Computed values

Task: estimate the DFT (PBEsol) result for ZrWTe8 (P422) (+2% biaxial strain in the (110) plane).
Answer: out-of-plane strain ε_⊥ for the (110) orientation -0.858 %

Q: What does DFT (PBEsol) give for AsBaMnP (No. 139) (-0.8% isotropic strain within the (110) plane)?
A: The out-of-plane strain ε_⊥ for the (110) orientation is 0.350 %.

Q: What does DFT (PBEsol) give for AsBaFe₂P (No. 107) (+3% isotropic strain within the (110) plane)?
A: The out-of-plane strain ε_⊥ for the (110) orientation is -1.542 %.

Q: What does DFT (PBE) give for Co₂PdPt (No. 99) (-2.4% isotropic strain within the (110) plane)?
A: The out-of-plane strain ε_⊥ for the (110) orientation is 2.639 %.

Q: What does DFT (PBEsol) give for O₆Pb₂SnZr (No. 99) (-0.5% isotropic strain within the (110) plane)?
A: The out-of-plane strain ε_⊥ for the (110) orientation is 0.397 %.

Q: What does DFT (PBEsol) give for stannite copper manganese tin sulfide (+3% isotropic strain within the (110) plane)?
A: The out-of-plane strain ε_⊥ for the (110) orientation is -2.591 %.

Task: estimate the r2SCAN meta-GGA result for IrLaP (No. 109) (-0.75% isotropic strain within the (110) plane).
Answer: out-of-plane strain ε_⊥ for the (110) orientation 0.816 %

Task: estimate the DFT (PBEsol) result for BaHf₂O₆Pb (No. 123) (+1.5% isotropic strain within the (110) plane).
Answer: out-of-plane strain ε_⊥ for the (110) orientation -1.080 %

Q: What does DFT (PBEsol) give for ordered Zr₀.₅Ti₀.₅N (No. 123) (-0.5% isotropic strain within the (110) plane)?
A: The out-of-plane strain ε_⊥ for the (110) orientation is 0.183 %.

Task: estimate the DFT (PBE) result for Nb₆PdPt (No. 123) (-1% isotropic strain within the (110) plane).
Answer: out-of-plane strain ε_⊥ for the (110) orientation 1.095 %

Q: What does DFT (PBEsol) give for AuMgPd₆ (No. 123) (+1.5% isotropic strain within the (110) plane)?
A: The out-of-plane strain ε_⊥ for the (110) orientation is -1.333 %.

Task: estimate the DFT (PBE) result for InPPt₅ (No. 123) (-0.5% isotropic strain within the (110) plane).
Answer: out-of-plane strain ε_⊥ for the (110) orientation 0.380 %

Task: estimate the DFT (PBEsol) result for anatase titanium dioxide (-1% isotropic strain within the (110) plane).
Answer: out-of-plane strain ε_⊥ for the (110) orientation 1.094 %

Task: estimate the DFT (PBEsol) result for I₅Pb₂Rb (No. 140) (+2.25% isotropic strain within the (110) plane).
Answer: out-of-plane strain ε_⊥ for the (110) orientation -0.850 %

Q: What does DFT (PBEsol) give for As₂CaCoNi (No. 119) (+1% isotropic strain within the (110) plane)?
A: The out-of-plane strain ε_⊥ for the (110) orientation is -1.217 %.

Task: estimate the DFT (PBEsol) result for Mn2PtPd5 (P4/mmm) (-1.6% biaxial strain in the (110) plane).
Answer: out-of-plane strain ε_⊥ for the (110) orientation 1.555 %